[RPBE] W monomer on Ru(0001) with a quarter of the first-layer atoms replaced by Mn (remark: not checked against measurements; the added element's arrangement is assumed): hopping diffusion barrier in the easiest direction = 1.048 eV
[RPBE] individual Ir adatom on Cu(111) at +3% (tensile) in-plane biaxial strain (remark: not checked against measurements; functionals disagree on its spin): hopping diffusion barrier in the easiest direction = 0.081 eV
[r²SCAN+rVV10] Ni/Ni(2 ML)/Co(0001) (single adatom, pseudomorphic film) (remark: not checked against measurements; the added element's arrangement is assumed): hopping diffusion barrier in the easiest direction = 0.106 eV
[PBEsol] manganese adatom on molybdenum (110) (remark: the same calculation in r2SCAN+rVV10 missed its lab check on barriers): hopping diffusion barrier in the easiest direction = 0.310 eV
[r²SCAN+rVV10] a single Mo adatom on W(110) with Cr in a quarter of its top layer (remark: not checked against measurements; the slab's magnetism may be an artefact; the added element's arrangement is assumed): hopping diffusion barrier in the easiest direction = 1.180 eV
[r²SCAN+rVV10] isolated Ru adatom on Rh(111) covered with 0.25 ML of I (remark: not checked against measurements; the adatom is metastable, as it's lower once it enters or rearranges the surface; functionals disagree on its spin; the slab's magnetism may be an artefact; the added element's arrangement is assumed): hopping diffusion barrier in the easiest direction = 0.315 eV
[PBEsol] single ruthenium adatom on one pseudomorphic layer of Ru on Ir(111) (remark: not checked against measurements; the added element's arrangement is assumed): hopping diffusion barrier in the easiest direction = 0.576 eV
[PBEsol] W_1 on monolayer WSe2 (remark: the same calculation in r2SCAN+rVV10 missed its lab check on barriers; the adatom is metastable, as it's lower once it enters or rearranges the surface): hopping diffusion barrier in the easiest direction = 0.454 eV